Computed values

1. Hf4SnPbAs6 (I-42m): r²SCAN lowest optical phonon frequency at Γ (imaginary shown as negative) 34.20 cm^-1
2. Ga₅Al₂P₃Sb₄ (No. 160), (0001) in-plane biaxial strain of +1.5%: PBEsol lowest optical phonon frequency at Γ (imaginary shown as negative) 29.36 cm^-1
3. SO₂ (No. 41), under an applied pressure of 3 GPa: r2SCAN+D3(BJ) lowest optical phonon frequency at Γ (imaginary shown as negative) 89.22 cm^-1
4. InAlSe₃ (No. 9): HSE06 lowest optical phonon frequency at Γ (imaginary shown as negative) 47.54 cm^-1
5. tetragonal SrTiO₃, [110], [001] shear strain component = +3.6%: rigid-ion Morse (force field) (remark: doubtful) lowest optical phonon frequency at Γ (imaginary shown as negative) 108.2 cm^-1
6. PtNi2Cu3 (P-6m2): EAM (force field) lowest optical phonon frequency at Γ (imaginary shown as negative) 41.68 cm^-1
7. ZrNi₅ (No. 65), same cell size and shape as TiNi₅: MACE-MPA-0 (machine-learned potential) lowest optical phonon frequency at Γ (imaginary shown as negative) 139.2 cm^-1
8. BaNi₂Si₂O₇ (No. 139): r²SCAN (remark: not the ground state) lowest optical phonon frequency at Γ (imaginary shown as negative) -314.1 cm^-1
9. Pd₂AuZn₃ (No. 123), (001) in-plane biaxial strain of +0.5%: PBEsol lowest optical phonon frequency at Γ (imaginary shown as negative) 62.51 cm^-1
10. AlInSi₂S₆ (No. 8): MACE-MPA-0+D3(BJ) (machine-learned potential) lowest optical phonon frequency at Γ (imaginary shown as negative) 47.95 cm^-1
11. W₃MoS₅Se₃ (No. 156): r2SCAN+D3(BJ) lowest optical phonon frequency at Γ (imaginary shown as negative) 16.67 cm^-1
12. RuPd2NiGe2 (P-4m2): SOGGA lowest optical phonon frequency at Γ (imaginary shown as negative) 86.13 cm^-1
13. In₂GaAl₂As₅ (No. 160): PBEsol lowest optical phonon frequency at Γ (imaginary shown as negative) 34.45 cm^-1, isotropic average of the lattice thermal conductivity tensor at 300 K 15.31 W m-1 K-1, in-plane (⊥ c) lattice thermal conductivity at 300 K 18.20 W m-1 K-1, average lattice thermal conductivity of the isotopically pure crystal at 300 K 15.36 W m-1 K-1
14. Ag₆AsPS₈ (No. 6), -2.4% [100] uniaxial strain, lateral dimensions fixed: r²SCAN lowest optical phonon frequency at Γ (imaginary shown as negative) 21.83 cm^-1
15. Ti3MoCuNi (I4/mmm), +2% biaxial strain in the (110) plane, other dimensions held: PBEsol lowest optical phonon frequency at Γ (imaginary shown as negative) -41.54 cm^-1
16. KLiS (No. 187): optPBE-vdW lowest optical phonon frequency at Γ (imaginary shown as negative) 130.0 cm^-1